DFT results

1. the gas-phase ion-pair formation e⁻ + SiH3(OPh) → SiH2(OPh)⁺ + H⁻ + e⁻: CCSD(T)//ωB97X-D3(BJ) (remark: not checked against measurements) thermochemical threshold E_th(0 K) 10.25 eV
2. AlN(0001), with NH2 on three in four of the top Al atoms and NH3 on the rest, carrying the product of N-H* + Ru(EtCp)2 → N-Ru(EtCp)* + EtCpH, reaction Ru(EtCp)* + H2 → RuH* + EtCpH, 1.00 nm² cell, gas at 10 Pa: transition-state theory on r²SCAN+rVV10 (remark: not checked against measurements; a higher saddle may lie on the way; a structure isn't fully relaxed; the polar slab has an unscreened field; the precursor's own reaction is doubtful; the product can fall back, so it assumes a further step that takes 1 s; the reference surface relaxed to a lower form) common logarithm of the net per-site reaction rate in s⁻¹ at 150 °C, competition from other reactions ignored -23.4, common logarithm of the net per-site reaction rate in s⁻¹ at 250 °C, competition from other reactions ignored -21.0, common logarithm of the net per-site reaction rate in s⁻¹ at 350 °C, competition from other reactions ignored -19.3, common logarithm of the net per-site reaction rate in s⁻¹ at 450 °C, competition from other reactions ignored -16.6
3. SiC (P63mc), interstitial Si at the Si core of the basal 90° Shockley partial, 4H polytype, Burgers vector 1/3⟨1-100⟩, line along ⟨11-20⟩, glide plane (0001), core structure: glide set, with the double-period reconstruction, one defect per 12.3 Å of line: HSE06 on r²SCAN geometries (remark: not checked against measurements) thermodynamically stable defect charge state at the core, midgap Fermi level 1 e, most stable charge state in the bulk with the Fermi level at mid-gap 2 e, core-site defect level (+2/+1) above bulk E_v 1.29 eV, core-site defect level (+1/0) above bulk E_v 1.97 eV, core-site defect level (0/-1) above bulk E_v 2.56 eV, (+3/+2) transition level above the bulk valence band maximum for the defect in bulk material 0.87 eV
4. zinc-blende InP (F-43m), interstitial In, charge +2, spin 1/2, about Td symmetry, nucleus: P with 4 In at 2.54 to 2.57 Å, 6.46 Å from the atom with the most spin, mean of 12 alike: DD-PBE0 on HSE06 geometries (remark: the isotropic part lacks core polarization) ³¹P isotropic hyperfine interaction a_iso 15.4 MHz, anisotropic part of the ³¹P hyperfine tensor, (A∥ − a_iso)/2 3.86 MHz
5. F in place of O in a stack of (001) monoclinic HfO2 between (001) Ti3AlC electrodes, 2.7 Å from the electrode's outer plane at interface 1, at a site bonded to 2 Hf + 1 Ti, 7.5×10¹³ per cm²: DFT-r2SCAN (remark: one site in one model; the defect moves or rebonds away from this site; not checked against measurements) formation energy with E_F at the electrode Fermi level, relative to F2 and O2 molecules 0.70 eV
6. α-AlF3(01-12) (CN = 5 site), reaction Al* + 3 F* + TMEDA(g) → Al vacancy + AlF3(TMEDA)(g) (TMEDA = tetramethylethylenediamine) at a top Al atom (originally bonded to 5 F), 1.92 nm² cell: HSE06-D3(BJ)//r²SCAN+rVV10 (remark: not checked against measurements) overall reaction energy per atom removed 3.12 eV
7. XeF2 adsorbed on germanium (100)-(2×1) terminated with one Cl per dimer atom, coverage 0.78 per nm², reacted: split into Xe (unbound) and 2 × F (on Ge), 2 Xe-F bonds opened: ωB97M-V//r²SCAN+rVV10 (remark: not checked against measurements; other products may be lower) reactive adsorption energy from the gas (negative if exothermic) -5.65 eV
8. gas-phase formation of SiH2ClOCHO and HCl from SiH2Cl2 and HCOOH by protonolysis: ωB97M-V//ωB97X-D3(BJ) (remark: this method missed its lab check on activation energies) activation enthalpy ΔH‡ at 298 K for the singlet pathway from isolated reactants 60.5 kJ/mol